{"formula": "V2Nb2MoWP6", "sg": "R3", "xc": "LAK", "remark": "doubtful: it includes the strain energy of another functional's geometry", "mixing energy relative to VNbMoP3 and VNbWP3 in the R3 structure [meV per atom]": -0.409}